Computed values

When a neutral Sn atom on Si's site in clean As-terminated Si(001)-(2×1) (periodic surface cell, 2.36 nm²) is calculated with r2SCAN+rVV10 (remark: this method missed its lab check), the segregation energy from the ninth atomic layer to the second atomic layer (negative if favourable) is -0.50 eV, the segregation energy from the ninth atomic layer to the third atomic layer (between the dimer rows) (negative if favourable) is -0.40 eV, the segregation energy from the ninth atomic layer to the fourth atomic layer (between the dimer rows) (negative if favourable) is -0.28 eV, the segregation energy from the ninth atomic layer to the fourth atomic layer (under a dimer row) (negative if favourable) is 0.22 eV and the segregation energy from the ninth atomic layer to the sixth atomic layer (negative if favourable) is -0.01 eV.
We ran DFT-HSE06 on (Ca, Sn)-codoped w-AlN with Ca on 25% and Sn on 25% of cation sites (fully relaxed Al₂₄Ca₁₂Sn₁₂N₄₈ supercell, one special quasi-random structure) (remark: not checked against measurements) and found that its lattice constant a is 3.372 Å and its lattice constant c is 5.317 Å.
When a substitutional N impurity at the O site (NO) in magnesium oxide (M_tot = 1 μ_B at q = +2, M_tot = 2 μ_B at q = +1) is calculated with DFT-HSE06 (remark: one charge is never the lowest (negative U); a lower electronic state was found; the carrier changes its orbital on the way; one vibration describes it poorly; from an extrapolated curve; such barriers missed their lab check, and real ones can be far lower), the classical capture barrier from the configuration-coordinate curves (hole capture at charge +1) is 1.09 eV.
We ran B3LYP-D4/C-PCM on aqueous AlCl2(H2O)-OAl(OH)2(H2O) (before any attack on the bond shown by the dash) and found that its Al-O distance (bond to the leaving group) is 1.819 Å.
We ran PBEsol on HSE06 geometries on Al on Ga's site next to Cd on Ga's site in wurtzite GaN (P63mc) (charge 0, spin 1/2, about Cs symmetry, nucleus: Ga with 4 N at 1.94 to 1.95 Å, 3.52 Å from the atom with the most spin) (remark: the isotropic part lacks core polarization) and found that its isotropic ⁶⁹Ga hyperfine coupling a is -14.2 MHz and its axial ⁶⁹Ga hyperfine coupling b (A∥ = a + 2b) is 0.56 MHz.
We ran rev-vdW-DF2 on the reaction Ir(acac)3* + H* → Ir(acac)2* + Hacac* on Ir(211) precovered with 5.5 H per nm² (1.82 nm² cell, Hacac: acetylacetone (enol), acac: acetylacetonate) (remark: this method missed its lab check on clean surfaces' barriers; the barrier may be too high, as the path starts above the reactants' lowest state; the path may rise further; only an estimate, as no saddle converged) and found that its activation barrier from the separately adsorbed reactants is 2.24 eV.
We ran r2SCAN-D4//ωB97X-D3(BJ) on the gas-phase ligand exchange TiI4 + GeH4 → TiHI3 + GeH3I (remark: not checked against measurements) and found that its reaction enthalpy at 298 K is 106.8 kJ/mol.
We ran HISS on H_i in a-Sn-Zn-O (Sn:Zn = 1:2) (remark: a learned potential made the glass; not checked against measurements; some of its traps are shallow in r2SCAN, and may ionise in a larger cell) and found that its standard deviation over sites of the energy as a hydroxyl beside two trapped electrons less that as a hydride (charge -1) is 0.39 eV.
When m-phase HfO₂ (P21/c) containing barium at 6.25% and tantalum at 12.5% of all cations (fully relaxed Hf₂₆Ta₄Ba₂O₆₄ supercell, one special quasi-random structure) is calculated with DFT (LDA) (remark: not checked against measurements), the shortest edge of the pseudocubic cell is 5.100 Å, the middle edge of the pseudocubic cell is 5.162 Å and the longest edge of the pseudocubic cell is 5.231 Å.
We ran DFT-HSE06 on a F–B defect pair (FO–BBe) in wurtzite beryllium oxide (energetically preferred configuration in each charge state) (remark: not checked against measurements) and found that its transition level above the valence band top at a hydrostatic volume change of -1.5% (+1/0) is 6.222 eV, its transition level above the valence band top at a hydrostatic volume change of +1.5% (+1/0) is 6.126 eV, its transition level above the valence band top at -2% biaxial strain in the (001) plane (+1/0) is 6.213 eV, its transition level above the valence band top at +2% biaxial strain in the (001) plane (+1/0) is 6.014 eV, its transition level above the valence band top at -1% strain under uniaxial stress along [100] in the most favourable orientation (+1/0) is 6.156 eV and its transition level above the valence band top at +1% strain under uniaxial stress along [100] in the most favourable orientation (+1/0) is 6.094 eV.
We ran ωB97X-D3(BJ) on the formation of IrH(CH₂CHCH₂)(SiHCl₂)(CO)₃ from Ir(CH₂CHCH₂)(CO)₃ and SiH₂Cl₂ by gas-phase oxidative addition and found that its Hirshfeld charge on the Ir in the product is 0.03 e.
We ran rev-vdW-DF2 on the band of the Si-H stretch of SiH2 bonded to Cl and Ge (the higher in wavenumber of 2 such; one mode per cell) at the reacting site after the step SiH2Cl2(g) → SiH2Cl* + Cl* (at two bonded surface atoms (bare Si and bare Ge)) on otherwise H-covered Si(110) (1.3 nm² cell) (remark: the product may have lower forms) and found that its mean length of the stretching bonds is 1.488 Å.
We ran DFT-PBEsol on Pt at an interstitial site (Ptᵢ) in boron nitride (#216) (at the global minimum of its migration energy profile) (remark: not checked against measurements) and found that its relaxation volume (charge 0) is 23.7 Å³.
We ran PBEsol ΔSCF on r2SCAN+rVV10 geometries on a surface In atom (bonded to 5 O, and to Cl of the adsorbate; 1.0 Å below the adsorbate-free surface's top heavy atom; one of 2 alike) beside reacted TaCl5 (split into Cl4Ta (on In and O) and Cl (on In)) on bare (111) surface of cubic bixbyite In₂O₃ (surface coverage 0.56 nm⁻²) (remark: its lab check passed, but had no case like this; other products may be lower) and found that its core-level In 3d5/2 binding-energy shift (relative to the substrate's own line) is 0.09 eV.
When the band of the skeletal bend at C bonded to three C and Ru (mixed with the rock of CH3 bonded to C; the highest in wavenumber of 3 such; one mode per cell) at the reacting site after the step Ru(dmbd)(CO)3 → Ru(dmbd)(CO)2* + CO* (dmbd = 2,3-dimethylbutadiene) on clean W(110) (supercell cross-section 1.1 nm²) is calculated with rev-vdW-DF2 (remark: such values missed their lab check in r2SCAN+rVV10; the product may have lower forms), the harmonic wavenumber is 575 cm-1.
We ran rev-vdW-DF2//r2SCAN+rVV10 on the (100) face of cubic TaN carrying 20.8 adsorbed oxygen atoms per nm², with no adsorbates beforehand (0.77 nm^2 surface supercell) (remark: a rebuilt layer, which a real surface needn't reach; r2SCAN+rVV10's magnetism here may be an artefact; the slab may be too thin; the starting surface has a lower form) and found that its change in work function from the unmodified surface is 1.06 eV.
When a substitutional Pb impurity at the Zn site (PbZn) in zincblende zinc sulphide (#216) (charge +2, atom: Pb with 4 S at 2.52 Å, part of the defect) is calculated with DFT-r2SCAN, the Bader charge of Pb (ground state) is 1.21 e.
We ran rev-vdW-DF2 on the band of the antisymmetric Si-C stretch of CH3 bonded to Si (mixed with the rock of CH3 bonded to Si; skeletal bend at Si bonded to two C, N and O; one mode per cell) at the reacting site after the step O-H* + SiMe2(NMe2)2 → O-SiMe2(NMe2)* + HNMe2 on α-cristobalite SiO2(101) with 4.9 single silanols per nm² (1.6 nm² cell) (remark: not checked against measurements; the product may have lower forms) and found that its infrared intensity (per cell, field normal to the surface) is 4.4 km/mol.
We ran harmonic transition-state theory on RPBE//rev-vdW-DF2 on the reaction Al(N(CH3)2)2* → Al(N(CH3)2)* + N(CH3)2* on Al/Ru-terminated RuAl(110) and found that its log10 of the forward rate constant in s⁻¹ (200 °C) is 11.1, its log10 of the forward rate constant in s⁻¹ (300 °C) is 11.7, its log10 of the forward rate constant in s⁻¹ (400 °C) is 12.2 and its log10 of the backward rate constant in s⁻¹ (300 °C, per site at unit coverages) is 8.8.
When a vacancy–Be defect pair (VN–BeAl) in aluminum nitride (charge +1, spin 1/2, about Cs symmetry, nucleus: N with 4 Al at 1.83 to 1.93 Å, 3.13 Å from the atom with the most spin, mean of 2 alike) is calculated with DFT-HSE06, the net p spin on the atom (in its PAW sphere) is 0.017 electrons.
We ran ωB97X-D3(BJ) on the reactant complex of the gas-phase ligand exchange Al(CH3)2Cl + SiH2I2 → Al(CH3)ClI + SiH2ICH3 (singlet) and found that its Al-C distance (bond that the reaction breaks) is 1.95 Å, its Al-C Mayer bond order (bond that the reaction breaks) is 1.10, its Si-I distance (bond that the reaction breaks) is 2.45 Å, its Si-I Mayer bond order (bond that the reaction breaks) is 1.03, its Al-I distance (bond that the reaction forms) is 2.85 Å and its Al-I Mayer bond order (bond that the reaction forms) is 0.33.
We ran ωB97X-D3(BJ) on the homogeneous gas-phase protolytic reaction between B(CH₃)₃ and HI producing BI(CH₃)₂ and CH₄ and found that its reaction entropy at 298 K and 1 bar is 0.8 J/(mol K) and its zero-point contribution to the reaction enthalpy is 9.8 kJ/mol.
We ran r2SCAN on HSE06 geometries on a Ti–Ga defect pair (TiHf–GaHf) in ordered Hf₀.₅Zr₀.₅O₂ (#7) (polar orthorhombic phase, Hf and Zr in alternate (001) planes, charge 0, spin 1/2, about C1 symmetry, nucleus: O with 1 Hf at 2.10 Å, 1 O at 2.17 Å, 1 Ti at 2.17 Å and 1 Zr at 2.22 Å, 2.17 Å from the atom with the most spin) (remark: a lower, rearranged state exists; in a test radical the isotropic part was over 25% off the all-electron value) and found that its isotropic ¹⁷O hyperfine coupling a is -93.6 MHz and its axial ¹⁷O hyperfine coupling b (A∥ = a + 2b) is -73.4 MHz.
When the step Ti(N(CH₃)₂)2(NH₃)Cl₂* → Ti(N(CH₃)₂)2(NH₂)Cl₂* + H* on the (100) facet of TiN with mixed N–Ti termination is calculated with optB88-vdW//rev-vdW-DF2 (remark: the same calculation in rev-vdW-DF2 missed its lab check), the activation barrier from the adsorbed reactant is 1.38 eV.